DFT-PBEsol predicts that Cu-for-Ru substitution at the Σ5 (310)[001] symmetric tilt grain boundary in RuAl of CsCl type (0.84 nm² per solute atom) (remark: not checked against measurements) has a segregation energy from a substitutional site in bulk RuAl (negative if bound) (most stable site) of 0.00 eV.